Simulation summary

PBEsol on r2SCAN geometries predicts that Co impurity in AlMo<sub>3</sub> (Pm-3n, no. 223) (rich limits set by the pure elements or spontaneous vacancies, ignoring other compounds) (remark: the same calculation in r2SCAN missed its lab check; this route is in doubt) has an activation energy for Mo-vacancy-mediated diffusion at equilibrium under Mo-rich conditions, referenced to the most stable site of 6.42 eV and an equilibrium activation energy Q for diffusion via Mo vacancies in the Al-rich limit, measured from its lowest-energy site of 5.55 eV.